Formula & Space group & System & Method & Remark & Result & experiment \\
\hline
MgSnSeTe & P4/mmm & -0.75% uniaxial strain along [110] & LDA & - & strain energy E_s 0.413 meV atom⁻¹; axial stress under uniaxial loading (tensile positive) -0.786 GPa & - \\
WMoRu6 & P-6m2 & -2% biaxial strain in the (0001) plane & PET-OMat-S (machine-learned potential) & - & volume per atom 13.9 Å³ per atom & - \\
KLaNBr & R3m & +0.8% biaxial strain in the (11-20) plane & PET-OMat-S+D3(BJ) (machine-learned potential) & - & strain energy E_s 0.740 meV atom⁻¹; half-trace of the in-plane stress tensor (compression negative) 0.596 GPa & - \\
HfZrO4 & Cmmm & +2% uniaxial strain along [100] & GGA-PBEsol & - & static dielectric constant ε_0 32.7 & Hf0.5Zr0.5O2 (alloy, Pca21): static permittivity 36 (10 nm film, 1 kHz, zero bias, oxygen-rich (10 s ozone dose), ferroelectric, small-signal capacitance) \\
EuSrAsI & R3m & +4.5% shear strain between [1-100] and [0001] & r²SCAN & - & largest on-site spin moment 6.554 μB & - \\
Mn2Co5Pt & P4/mmm & - & LAK & doubtful: it includes the strain energy of another functional's geometry & formation enthalpy 0.23 eV per atom & - \\
TiWO5 & Amm2 & - & GGA-PBE & - & volume per atom 13.2 Å³ per atom & - \\
GeSi6 & R3m & -1% biaxial strain in the (0001) plane & TPSS & - & calculated minimum direct energy gap 1.609 eV & - \\
Ba2CoMoO6 & Fm-3m & - & GGA-PBEsol & - & total magnetic moment per atom 0.30 Bohr magnetons per atom & - \\
PbZrO3 & P4mm & - & LDA & - & reciprocal of the direction-averaged inverse hole effective mass 0.541 m0 & - \\
CuSnO2 & - & freestanding sheet, +0.8% uniaxial strain in its plane, at right angles to a shortest lattice vector & GGA-PBE & doubtful & near-Fermi-level density of states (DOS, window half-width ≈ 0.2 eV) 0.238 states/eV per atom & - \\
w-AlN & - & - & HSE06+D3(BJ) & - & calculated band gap E_g 5.56 eV & band gap 6.2 eV (2H, direct) \\
SrAl2ZrO6 & I-42m & at 2.5 GPa & LDA & - & reciprocal of the direction-averaged inverse hole effective mass 0.974 m0 & - \\
Sn2CdS3 & P-3m1 & - & GGA-PBE & - & lowest Γ-point phonon frequency excluding acoustic modes (imaginary reported as negative) 40.15 cm⁻¹ & - \\
CrTaTe4 & P2/m & +2% uniaxial strain along [010], other dimensions held & rev-vdW-DF2 & - & nearest-neighbor distance averaged over all atoms 2.733 Å; shortest Ta–X distance (X in the first shell) 2.771 Å; maximum first-shell bond length around tantalum 2.812 Å & - \\
CdNiTe2 & Cm & - & PET-OMat-S (machine-learned potential) & - & Debye temperature derived from elastic moduli 121.5 K & - \\
AuPb4 & Ccce & +3.6% shear strain between [100] and [001] & r²SCAN & - & near-Fermi-level density of states (DOS, window half-width ≈ 0.2 eV) 0.472 states/eV per atom & - \\
Zr4NbN5 & R-3m & - & r²SCAN & - & formation enthalpy -1.78 eV per atom & - \\
VTa2NbSe8 & Pmmm & - & GGA-PBEsol & - & near-Fermi-level density of states (DOS, window half-width ≈ 0.4 eV) 0.616 states/eV per atom; degree of spin polarisation around E_F 15.07 % & - \\
Ga4AsSb3 & Cm & at 2 GPa & r²SCAN & - & volume per atom 26.4 Å³ per atom & - \\
CdZnSn2Sb4 & Ama2 & - & LDA & - & near-Fermi-level density of states (DOS, window half-width ≈ 0.4 eV) 0.205 states/eV per atom & - \\
ferroelectric LiNbO3 & R3c & -1.5% biaxial strain in the (10-10) plane, other dimensions held & PET-OMat-S (machine-learned potential) & - & strain energy E_s 4.214 meV atom⁻¹; half-trace of the in-plane stress tensor (compression negative) -4.229 GPa & - \\
AlNbO4 & P-4m2 & - & SCAN & - & formation enthalpy -2.98 eV per atom & - \\
P & - & sheet, +0.8% uniaxial strain along a shortest lattice vector & r²SCAN & - & E_vac − E_VBM 5.05 eV & - \\
Co3Ni5B4 & Amm2 & at 6 GPa & GGA-PBE & - & maximum first-shell bond length around nickel 2.688 Å; (V − V_0)/V_0 -2.205 % & - \\
ScGa2BN4 & Cm & at 5 GPa & r²SCAN & - & calculated band gap E_g 2.58 eV & - \\
CdMgTe2 & P3m1 & - & r²SCAN+D3(BJ) & doubtful: it includes the strain energy of another functional's geometry & formation enthalpy -0.77 eV per atom & - \\
FeBC & P63mc & -1% biaxial strain in the (11-20) plane & GGA-PBE & - & volume per atom 7.9 Å³ per atom & - \\
SnSi3O8 & C2/m & +1% biaxial strain in the (100) plane, other dimensions held & r²SCAN & - & average electron effective mass 0.37 m0 & - \\
Nb3AsP2 & Cm & Cm order with 50% unlike pairs & GGA-PBEsol & - & energy per atom referenced to the Cm-ordered phase with 25% unlike pairs 3.248 meV atom⁻¹ & - \\
NaCoZr2F11 & C2/m & +1% uniaxial strain along [010] & GGA-PBEsol & doubtful & strain energy E_s 0.520 meV atom⁻¹ & - \\
Hf3Zr2S3Se7 & P3m1 & -1.5% biaxial strain in the (0001) plane & r²SCAN+D3(BJ)-ATM & - & calculated band gap E_g 0.33 eV & - \\